Simulation summary

FeSi-type AlPd, Ag dopant on a Pd site, 1/16 substitution by OFR2 (remark: doubtful: it includes the strain energy of another functional's geometry) → substitutional energy 1.35 eV
Zn3AuCa (C2/c), In dopant on an Au site, 1/6 substitution by r2SCAN+D3(BJ)-ATM → substitutional energy 0.81 eV
Ga6Rh4Y (P-6m2), Fe dopant on a Rh site (10-fold site), 1/12 substitution by r2SCAN+rVV10 (remark: doubtful: it includes the strain energy of another functional's geometry) → substitutional energy 2.31 eV
Al9Ni2 (P2_1/c), Zn dopant on an Al site (site 5 of 5), 1/36 substitution by HSE06 → substitutional energy 0.20 eV